Calculated properties

Si-H oxidation at an edge Si(OH)-H site of an H-terminated Si₁₀ cluster model of Si(100), by aqueous H2O2/HCl, stepwise oxidation by 1 molar preassociated etchant with 3 added explicit waters / PBE0-D3(BJ)/SMD//B3LYP-D4 (remark: this method missed its lab check) / Gibbs energy barrier at 25 °C (largest rise from the reactants or any minimum reached first): 100.3 kJ/mol / log10 of the Eyring rate per bond in s⁻¹ (25 °C, 1 mol/L of preassociated etchant): -4.8
silicon nitride Si-N scission by HF2⁻ with NH4⁺ (aqueous, cluster model Si(NHSiH3)(OH)2-NHSiH3), 3 extra explicit H2O, [preassociated etchant] = 1 M, associative alternative to the lowest-energy path found / PBE0-D3(BJ)/SMD//B3LYP-D4 (remark: this method missed its lab check; ωB97M-V's Si-N barriers are far below those from measured etch rates) / Gibbs energy barrier at 25 °C (largest rise from the reactants or any minimum reached first): 52.6 kJ/mol
Si–Si bond scission in Si(OH)3-Si(OH)3 (Si cluster model) by aqueous OH⁻, 3 added explicit waters, c(etchant) = 1 mol/L, along the associative path / ωB97M-V/SMD//B3LYP-D4 (remark: this method missed its lab check; B3LYP-D4 and ωB97M-V disagree, so the saddle may be misplaced) / Gibbs energy barrier at 25 °C (largest rise from the reactants or any minimum reached first): 47.2 kJ/mol / log10 of the Eyring rate per bond in s⁻¹ (25 °C, 1 mol/L of etchant): 4.5 / log10 of the second-order Eyring rate constant per bond in L mol⁻¹ s⁻¹ (25 °C, dilute limit): 8.0
aqueous cleavage of the Si-H bond of Si-H on the dimer of a nine-atom cage cut from Si(100) and capped with H (a cluster model of silicon) by acid hydrolysis with H3O⁺, direct reaction in 1 M etchant without forming an adduct, 3 extra explicit solvent waters / LC-ωPBE-D3(BJ)/SMD//B3LYP-D4 (remark: this method missed its lab check; probably too high, as the hydronium must stay beside the bond) / Gibbs energy barrier at 25 °C (largest rise from the reactants or any minimum reached first): 178.4 kJ/mol / log10 of the Eyring rate per bond in s⁻¹ (25 °C, 1 mol/L of etchant): -18.5